Simulation summary

We ran PBEsol on r2SCAN+rVV10 geometries on a free-standing rutile (P42/mnm) SnO₂(110) slab with 4 cation layers (cell: 2×1, cell area: 43 Å², HF uptake: 2 per face per cell) (remark: not checked against measurements; sensitive to the arrangement of H) and found that its magnitude of the difference between its faces' vacuum levels is 0.00 eV. We ran r2SCAN+rVV10 on a free-standing (111) film of 4 cation layers cut from brookite (Pbca) TiO2 (indexed on a 9.2 × 5.4 × 5.1 Å cell, with 7 H2O taken up on each face per 74 Å² cell) (remark: not checked against measurements; some molecules are loosely bound and turn easily; sensitive to the arrangement of H) and found that its magnitude of the difference between its faces' vacuum levels is 0.02 eV and its change in ionisation energy from the bare film (from the bulk band edge, mean of both faces) is -0.62 eV. When a free-standing (-111) film of 3 cation layers cut from monoclinic (P21/c) ZrO2 (with 4 H2O taken up on each face per 44 Å² cell) is calculated with LDA on r2SCAN+rVV10 geometries (remark: not checked against measurements; some molecules are loosely bound and turn easily; sensitive to the arrangement of H), the magnitude of the difference between its faces' vacuum levels is 0.04 eV. We ran HSE06 on r2SCAN+rVV10 geometries on an isolated slab with 3 metal-atom layers built from bulk ferroelectric Pca21 Hf₀.₅Zr₀.₅O₂ in the (010) orientation (c-axis polarization, alternating hafnium and zirconium planes, uncovered surfaces) (remark: not checked against measurements; it may have no barrier to the lower form; only metastable) and found that its magnitude of the difference between its faces' vacuum levels is 0.22 eV. When a free-standing (010) film of 6 cation layers cut from antipolar orthorhombic (Pbca) HfO2 (indexed on a 10.0 × 5.2 × 5.0 Å cell, with 2 HF taken up on each face per 50 Å² cell) is calculated with PBEsol on r2SCAN+rVV10 geometries (remark: not checked against measurements; sensitive to the arrangement of H), the magnitude of the difference between its faces' vacuum levels is 0.01 eV.